NiFe in P4mm | GGA-PBE | calculated electronic band gap: 0.00 eV